Calculated properties

B3LYP-D4/C-PCM gives the first transition state in the aqueous cleavage of the Si-O bond of SiF3-OSi(OH)3 (a cluster model of SiO2) by acetic acid (3 further explicit waters, etchant at 1 mol/L, associative path; at this point: Si-O forms) an internuclear distance of the scissile Si–O bond to the leaving group of 1.596 Å, an imag. freq. (abs. value) of 134 cm^-1, a forming Si–O bond distance of 2.254 Å and an attack angle relative to the bond to the leaving group of 82 deg.
ωB97M-V/SMD//B3LYP-D4 gives the attack of OH⁻, accompanied by N(CH3)4⁺, that cleaves the Ge–Si bond of GeH3-SiH3 (a molecular model of SiGe) in water (3 extra explicit H2O, [preassociated etchant] = 1 M, direct route, no adduct) (remark: this method missed its lab check) a relative Gibbs energy of the pre-reactive complex (25 °C, separated reactants as zero) of 26.0 kJ/mol, a Gibbs free energy change from the isolated reactants to the first transition state, where the germanium–oxygen bond forms and the germanium–silicon bond breaks, at 25 °C of 102.9 kJ/mol, a relative Gibbs energy ΔG of the intermediate (bond cleaved, incoming group bound to the central atom, 25 °C, separated reactants as zero) of 93.5 kJ/mol, a G_rel of the 2nd TS (H transfer, 25 °C, reference: reactants at infinite separation) of 108.3 kJ/mol and a product-complex free energy at 25 °C, referenced to the free reactants of 15.3 kJ/mol.
r²SCAN+rVV10 predicts that single Nb atom on suspended single-layer 1H-MoTe2 with one V_Te in the top face (relaxed adsorption geometry, approach from above) has a Bader charge on the Nb atom of 0.74 e, a μ_Nb (Hirshfeld) of 0.16 μ_B, a total spin moment of the cell of 1 μ_B and a shortest Nb–Mo distance d_min of 2.55 Å.
r²SCAN on HSE06 geometries gives the Nb–O complex (Nb_{Hf}–O_{i}) in monoclinic HfO2 (space group P2_1/c, No. 14) (charge 0, spin 1/2, about C1 symmetry, nucleus: O with 3 Hf at 2.04 to 2.16 Å, 2.55 Å from the atom with the most spin) (remark: this charge is never the stable one) a ¹⁷O CQ of 0.74 MHz and a Voronoi spin population of the atom of 0.035 electrons.